- KSrMg4 (F-43m, #216): PET-OMAD-S (machine-learned potential) incompressibility 21 GPa